We ran PBEsol + spin-orbit coupling on lanthanum platinum silicide (LaPtSi₂) [Cmcm, No. 63] and found that its ⟨v_F²⟩^(1/2) is 0.59 ×10⁶ m/s, its logarithmic average phonon frequency ω_log is 19 meV, its λ-weighted rms phonon frequency √⟨ω²⟩ is 24 meV, its electron-phonon coupling constant λ times mean square phonon energy is 220 meV², its energy below which phonons contribute 50% of the EPC constant λ is 20 meV and its energy of the highest-frequency phonon mode is 47 meV.
When intermetallic YMgAg [P-62m, No. 189] is calculated with r2SCAN meta-GGA, the ⟨v_F²⟩^(1/2) is 0.40 ×10⁶ m/s, the logarithmic average phonon frequency ω_log is 11 meV, the λ-weighted rms phonon frequency √⟨ω²⟩ is 14 meV, the electron-phonon coupling constant λ times mean square phonon energy is 85 meV², the energy below which phonons contribute 50% of the EPC constant λ is 12 meV and the energy of the highest-frequency phonon mode is 32 meV.
When Na3AuIn2 [Fd-3m] is calculated with r2SCAN meta-GGA, the ⟨v_F²⟩^(1/2) is 0.39 ×10⁶ m/s, the logarithmic average phonon frequency ω_log is 8.7 meV, the λ-weighted rms phonon frequency √⟨ω²⟩ is 11 meV, the electron-phonon coupling constant λ times mean square phonon energy is 64 meV², the energy below which phonons contribute 50% of the EPC constant λ is 9.2 meV and the energy of the highest-frequency phonon mode is 22 meV.
When intermetallic NbPd₂ [Immm, No. 71] is calculated with r2SCAN meta-GGA, the ⟨v_F²⟩^(1/2) is 0.61 ×10⁶ m/s, the logarithmic average phonon frequency ω_log is 16 meV, the λ-weighted rms phonon frequency √⟨ω²⟩ is 18 meV, the electron-phonon coupling constant λ times mean square phonon energy is 130 meV², the energy below which phonons contribute 50% of the EPC constant λ is 17 meV and the energy of the highest-frequency phonon mode is 30 meV.